the gas-phase dissociative ionization e⁻ + MoCpH(CO)2 → MoH(CO)2 + Cp⁺ + 2 e⁻ by B2GP-PLYP-D3(BJ)//ωB97X-D3(BJ) (remark: not checked against measurements; a ground state's spin is unsure) -> E_th (thermochemical, 0 K) 12.74 eV
gas-phase dissociative electron attachment e⁻ + Mo(NtBu)2Cl2 → Mo(NtBu)Cl2 + NtBu⁻ by r²SCAN-D4//ωB97X-D3(BJ) (remark: not checked against measurements; the double hybrid and the other functionals disagree) -> E_th (thermochemical, 0 K) 4.18 eV